We ran transition-state theory on r2SCAN+rVV10 on a single Au adatom on Au(111) under 1.5% of biaxial compression (remark: not checked against measurements; only a scale, as the barrier is under 3 kT) and found that its hop frequency per pathway in the easiest direction at 250 °C is 1.3e+11 s⁻¹ and its hop frequency per pathway in the easiest direction at 400 °C is 2.2e+11 s⁻¹. We ran rev-vdW-DF2 on AlHBr/Al3Sc(111) with mixed Al/Sc termination and found that its net charge of the adsorbed species by Bader analysis is -0.38 e, its adsorbate-induced work function change, one adsorbate per 1.16 nm² is 0.41 eV and its highest harmonic vibrational frequency of the adsorbate is 1463 cm^-1. We ran HSE06 ΔSCF on r2SCAN geometries on Mg on Zn's site next to Zn on Ga's site in InGaZnO4 in P2/m (Ga and Zn ordered in rows, charge -1, atom: Zn with 5 O at 1.98 to 2.34 Å, part of the defect) (remark: such values missed their lab check, which had only other elements) and found that its Zn 2p core-electron binding energy shift (ΔCEBE) relative to the pristine lattice is -0.55 eV. When antipolar orthorhombic (Pbca) Hf0.5Zr0.5O2 with Mg on 3.12% of the cation sites and compensating vacancies on 1.56% of the O sites (stress-free, one quasi-random Zr16Hf15MgO63 cell) is calculated with DFT-PBEsol (remark: not checked against measurements), the min(apc, bpc, cpc) is 5.005 Å, the second-longest pseudocubic lattice parameter is 5.071 Å and the longest pseudocubic lattice parameter is 5.226 Å. When gaseous SiFBrI (name: bromofluoroiodosilyl radical) is calculated with ωB97X-D3(BJ), the harmonic frequency ω_1 (of 6 modes, lowest first) is 94 cm^-1, the harmonic frequency ω_2 (of 6 modes, lowest first) is 183 cm^-1, the harmonic frequency ω_3 (of 6 modes, lowest first) is 227 cm^-1, the harmonic frequency ω_4 (of 6 modes, lowest first) is 369 cm^-1, the harmonic frequency ω_5 (of 6 modes, lowest first) is 481 cm^-1 and the harmonic frequency ω_6 (of 6 modes, lowest first) is 889 cm^-1. When a C atom (in C8H21N2Si; bonded to 3 H and C; one of 6 alike) of reacted SiH2(NHtBu)2 (split into C8H21N2Si (on Si and Ti) and H (on Si)) on bare C54-phase TiSi2(001) (surface coverage 0.64 nm⁻²) is calculated with r2SCAN on r2SCAN+rVV10 geometries (remark: the thin slab distorts; the surface is metastable, as it has a lower form; other products may be lower; the hole is probably overscreened in this small cell), the net Bader charge of the core-ionized carbon atom, core-hole charge included is -1.14 e and the ΔN_Bader of the adsorbate (core-hole state minus ground state, overestimates charge transfer) is 0.56. We ran PBE0-D3(BJ)/SMD//B3LYP-D4 with no outer waters on the aqueous conversion of [Ba(H2O)9]²⁺ (capped square antiprismatic, singlet) to [Ba(H2O)8]²⁺ (square antiprismatic, singlet) (atom balance closed with H2O(liq)) (remark: not checked against measurements) and found that its standard-state Gibbs free energy change (25 °C) is -6.4 kJ mol⁻¹. We ran DFT-r2SCAN on interstitial O2 in an amorphous In–Ga–Zn oxide with atomic ratio In:Ga:Zn = 1:1:4 (void-adjacent site where it sits as triplet O2 in charge state 0, neither O bonded to a metal, EF at the CBM, relative to O2 gas) (remark: a learned potential made the glass; not checked against measurements, and a related check on crystals missed; without dispersion; one site in one model; in a larger cell the conduction band may take its electrons) and found that its E_form, charge state -2 is -0.53 eV. When the fluorite-type CoSi2(111)/O (27.8 nm⁻²)/CoSi2(111) junction with both leads Si-terminated (bottom-to-top order, close-packed directions parallel, both leads aligned) is calculated with DFT-PBEsol (remark: the same calculation in r2SCAN missed its lab check; an idealized interface; the parted faces rebuild; a lower structure may exist), the minimum work of separation is 1.06 J/m2. We ran optB88-vdW//rev-vdW-DF2 on the surface reaction SiBrCH3_ads → CH3_ads + SiBr_ads on NbSi2(10-12), Si termination (remark: not checked against measurements) and found that its energy change of the surface reaction, each species adsorbed on its own is -0.45 eV. When outward diffusion of O at the W(110) surface (1.8 O atoms/nm², from its most stable site 2.15 to 4.3 Å deep to that on the surface) is calculated with BEEF-vdW + harmonic transition-state theory on rescaled rev-vdW-DF2 geometries and vibrations, the log₁₀ k (T = 200 °C, k in s⁻¹) is 7.0, the log₁₀ k (T = 300 °C, k in s⁻¹) is 8.0 and the log₁₀ k (T = 400 °C, k in s⁻¹) is 8.8. When oxygen displaced off-center from the silicon lattice site in orthorhombic PdSi (palladium monosilicide) in Pnma is calculated with RPBE + defect scattering theory (remark: not checked against measurements), the direction-averaged residual resistivity per atomic percent in the dilute limit is 37.4 μΩ cm per at.%. When Al randomly substituted for Mo in tetragonal Mo2N (dimolybdenum nitride) in I41/amd (concentration 18% on the molybdenum sublattice, 12.0 per 100 sites overall) is calculated with LDA on PBEsol geometries (remark: the perfect host distorts too; even the perfect host changes shape in PBEsol, so it may not keep this structure), the Fermi-level DOS per atom is 0.48 states/(eV atom). We ran PBE0-D3(BJ) on the gas-phase reaction GaCl2(NHEt) → GaHCl2 + HN=CHMe (remark: not checked against measurements) and found that its reaction enthalpy at 298 K is 132.4 kJ mol⁻¹ and its ΔS_rxn at 298 K and 1 bar is 158 J/(mol K). When an In atom (bonded to 6 O; 3.86 Å from the defect) at an O vacancy holding one H (charge -1; as H on metal; the missing O was bonded to 2 In, 1 Ga and 1 Zn; nearest metals In at 1.8 Å, In at 1.9 Å, In at 2.7 Å, In at 3.3 Å and Ga at 3.6 Å) in amorphous In-Ga-Zn oxide (In:Ga:Zn = 5:1:3) is calculated with DFT-r2SCAN (remark: such values missed their lab check, which had only other elements; a learned potential made the glass; it may ionize in a larger cell; metals trap two of the electrons, and in HSE06 such forms are almost never as stable as charge +1), the ¹¹⁵In quadrupolar coupling constant C_Q is 222 MHz and the electric field gradient asymmetry parameter is 0.51. When the reaction [C5H4N]* + MoCl5 → Cl* + [C5H4N]MoCl4* at a full inhibitor layer of pyridine (bound by pyridine → C5H4N* + ½ H2; 4.5 per nm²) on bare TiN(100) surface (1.78 nm² supercell, gas pressure 10 Pa) is calculated with transition-state theory on optB88-vdW//r2SCAN+rVV10 (remark: not checked against measurements; a structure isn't fully relaxed; each molecule is taken to wait as the bound ion; from a constrained structure, not a true saddle; its electronic state is in doubt; the adsorbed precursor is ionized, so this holds only at about one per cell; with estimated vibrations), the log10 of the rate constant from the adsorbed state in s⁻¹ at 400 °C is -18.3. We ran DFT-r2SCAN on As on N's site in wurtzite AlN in P63mc (charge +2, 2 unpaired electrons) (remark: rough, as its electronic state depends on the k-points) and found that its on-site spring constant k_min of arsenic in the most compliant direction is 11.3 eV/Å², its on-site force constant of As along the intermediate principal axis is 12.1 eV/Å² and its on-site spring constant k_max of arsenic in the direction of greatest stiffness is 14.3 eV/Å². When SiMe3(NMe2) adsorbed on Si(111), with one Cl on each top Si atom (adsorbed as the whole molecule, 0.87 per square nanometre) is calculated with r2SCAN+rVV10 (remark: not checked against measurements), the adsorption energy (negative if bound) is -0.45 eV. We ran optB88-vdW//rev-vdW-DF2 on HN(CH3)2* → N(CH3)2* + H* on Si-terminated tetragonal MoSi2(112) with 14.5 preadsorbed Si atoms/nm² (in-plane cell area 1.24 nm²) (remark: not checked against measurements; the surface itself rearranges; the layer rearranges into a higher form than its reference, and a lower one may exist; the layer is metastable) and found that its energy change of the surface reaction, each species adsorbed on its own is -0.69 eV. We ran optB88-vdW//r2SCAN+rVV10 on dicarbonyl(methylcyclopentadienyl)(nitrosyl)molybdenum adsorbed on a full inhibitor layer of aniline (bound by aniline + OH* → C6H6N* + H2O; 4.5 per nm²) on amorphous Al2O3 film surface with an areal OH density of 7.2/nm² (A = 1.11 nm² per cell) (remark: not checked against measurements; one patch of a glass that a learned potential made; the slab has a lower form) and found that its adsorption energy for molecular (undissociated) adsorption, negative if favorable is -0.76 eV. We ran optB88-vdW//rev-vdW-DF2 on the reaction SiH3CH2CHCH2* → CH2CHCH2* + SiH3* on Si-terminated IrSi(011) (axes b < a < c) (remark: the same calculation in rev-vdW-DF2 missed its lab check; it probably has a faster way to split) and found that its transition-state energy relative to the gas-phase reactant is 0.23 eV. We ran HISS on the F_i defect in baddeleyite-type hafnium dioxide (net spin moment: 1 μB for charge 0, 0 μB for charge -1, metastable defect configuration for charge -1) (remark: the host also self-traps holes; such values missed their lab check) and found that its vertical emission energy for radiative capture of a hole by the defect in charge state -1 is 0.53 eV and its vertical absorption energy for exciting a valence band electron to the defect at charge 0 is 4.23 eV. We ran ωB97M-V/SMD//B3LYP-D4 on the intermediate state in Si-O bond cleavage by H2PO4⁻(aq) in SiO2 represented by the cluster Si(OH)F2-OSiH3 (3 further explicit waters, etchant at 1 mol/L, associative path; at this point: adduct) and found that its Wiberg bond index of the Si–O bond to the leaving group is 0.69, its IAO partial charge of the central Si is 1.96 e and its q_IAO(leaving O) is -1.03 e. When the reaction Cu(Me-amd)* + H* → Cu* + HMe-amd* on Cu(111) (HMe-amd: N,N'-dimethylacetamidine, Me-amd: N,N'-dimethylacetamidinate) is calculated with RPBE//rev-vdW-DF2 (remark: this method puts whole depositions too far uphill), the energy change of the surface reaction, each species adsorbed on its own is -0.30 eV. When an O atom (bonded to 2 In and 2 Zn; 2.82 Å from the defect) at interstitial H (charge -1; as a hydroxyl; nearest metals Ga at 2.4 Å, Zn at 2.5 Å, Zn at 2.5 Å, In at 2.5 Å and Zn at 2.6 Å) in amorphous multicomponent oxide with In, Ga and Zn cations in a mole ratio of 2:1:3 is calculated with LAK on r2SCAN geometries (remark: such values missed their lab check; a learned potential made the glass; it may ionize in a larger cell; metals trap two of the electrons, and in HSE06 such forms are almost never as stable as charge +1; includes a lasting rearrangement of the glass), the ¹⁷O QCC (C_Q) is 2.64 MHz. We ran r2SCAN with semicore states on an O atom (bonded to 4 In at 2.07 to 2.33 Å) in amorphous multicomponent oxide with In, Ga and Zn cations in a mole ratio of 3:1:1 (melt-quench model no. 1, without defects) (remark: such values missed their lab check; a learned potential made the glass) and found that its ¹⁷O QCC (C_Q) is -1.79 MHz. We ran scalar-relativistic r2SCAN on an isolated neutral Rb–Tc atom pair (lowest electronic state found, interaction energy divided by the bare nuclear Coulomb repulsion) (remark: not checked against measurements) and found that its Coulomb screening function at an internuclear distance of 0.8 Å is 0.0170 and its Coulomb screening function at an internuclear distance of 0.9 Å is 0.0121. We ran DFT (LDA) on cubic rocksalt (B1) GaN with calcium and zirconium substituting 16.7% and 16.7% of the cations, respectively (unstressed, disorder represented by a single Ga32Ca8Zr8N48 quasirandom cell) (remark: not checked against measurements) and found that its a-axis length is 4.450 Å. When an O vacancy near the interface of SiO2 on Si0.75Ge0.25(001) strained to Si (0.9 Å into the Si0.75Ge0.25 from interface 1, total charge 0, reaction: Si-Si + H2 → Si-H + H-Si) is calculated with r2SCAN+rVV10 (remark: one path at one site in one model; not checked against measurements), the reverse barrier is 2.01 eV. When perovskite CaTiO3:Hf (6 Hf_Ti per 8 f.u.) (one SQS realization, zero-stress geometry, s.g. P1, a ≤ b ≤ c in pseudocubic notation) is calculated with DFT (LDA) (remark: not checked against measurements), the unit-cell dimension a is 3.885 Å, the lattice constant b is 3.897 Å, the lattice constant c is 3.919 Å, the V/Z is 59.30 Å³, the ⟨B–X–B⟩ angle (B = octahedral cation, X = bridging anion) is 146.4 deg and the max. cell-angle deviation from 90° is 2.0 deg. We ran ωB97M-V/SMD//B3LYP-D4 with no outer waters on the aqueous conversion of [Ta(H2PO4)2(OH)3(H2O)] (octahedral, singlet, ligand bound by 2 phosphoryl O, protonated at phosphoryl O ×4) to [Ta(H2PO4)2(OH)3] (octahedral, singlet, ligand bound by 3 phosphoryl O, protonated at phosphoryl O ×4) (balanced by liquid water; ligand, in any protonation state: phosphate) (remark: not checked against measurements) and found that its standard-state Gibbs free energy change (25 °C) is 21.2 kJ mol⁻¹. We ran r2SCAN+rVV10 on polar orthorhombic (Pca21) HfO2 with Al on 3.12% of the cation sites, Gd on 3.12% of the cation sites and compensating vacancies on 1.56% of the O sites (stress-free, one quasi-random Hf30AlGdO63 cell, uniform polarization reversal with the polar and spacer layers swapping roles) and found that its average anion displacement during polarization switching, measured against the cations is 0.520 Å and its Z* of an anion averaged over its travel is -1.93 e.